Compound; Symmetry; System; Method; Remark; Result
cubic Cu; Fm-3m; relaxed [111] tensile loading at a fixed hydrostatic pressure of 8 GPa, with the pressurized crystal as the stress and strain reference; DFT-r2SCAN; "not checked against measurements; in r2SCAN an instability sets in before the peak"; "ideal tensile strength (first maximum of the true stress) 31.6 GPa; engineering tensile strain at peak stress 25 %"
Tl substituting for Au at the Σ7 (321)[-111] symmetric tilt grain boundary in fcc Au; -; coverage of 1 Tl per 0.32 nm² of grain boundary, strained in tension perpendicular to the boundary at 0 K without Poisson contraction, 44-site bicrystal supercell with a smallest lateral dimension of 5.1 Å and boundaries separated by 12 Å; DFT-r2SCAN; "not checked against measurements; a rearranged structure's, as it gave way in part first, so it may depend much on the loading steps; usually a few % past an instability"; theoretical tensile strength from the maximum of the normal stress–strain curve 6.8 GPa